Task: estimate the LDA result for CaMg5As4 (space group P-3m1) (-1.5% biaxial strain in the (10-10) plane).
Answer: volume 20.9 Å³/atom

Task: estimate the LDA result for vanadium digermanide (VGe$_2$) (space group I4/mmm).
Answer: volume 13.9 Å³/atom

Task: estimate the PBEsol result for LuTaSe$_4$ (space group P2/c) (-2% uniaxial strain along [010]).
Answer: volume 23.4 Å³/atom

Q: What does PBEsol give for HfNb$_3$C$_4$ (space group Pm-3m)?
A: The volume is 11.3 Å³/atom.

Q: What does r²SCAN give for ordered Si$_{0.5}$Ge$_{0.5}$ (space group R3m)?
A: The volume is 21.3 Å³/atom.

Q: What does LDA give for Zn$_3$Cu (space group P6$_3$/mmc)?
A: The volume is 12.6 Å³/atom.

Task: estimate the Stillinger-Weber (force field) result for ordered Zn$_{0.5}$Hg$_{0.5}$Se$_{0.75}$Te$_{0.25}$ (space group P3m1).
Answer: volume 26.7 Å³/atom

Task: estimate the PET-MAD-S 1.6 (machine-learned potential) result for PbGe$_2$Br$_6$ (space group C2/m).
Answer: volume 46.8 Å³/atom

Q: What does PBEsol give for Zr3NiO (space group Cmcm) (+2% biaxial strain in the (001) plane)?
A: The volume is 16.0 Å³/atom.

Task: estimate the r²SCAN result for W$_3$N$_2$ (space group R-3m).
Answer: volume 11.3 Å³/atom

Task: estimate the PET-OMat-S+D3(BJ) (machine-learned potential) result for CdZn$_2$SSe$_2$ (space group Imm2).
Answer: volume 23.4 Å³/atom

Q: What does r²SCAN give for In2Ti2O7 (space group C2/m) (-1% biaxial strain in the (001) plane)?
A: The volume is 13.6 Å³/atom.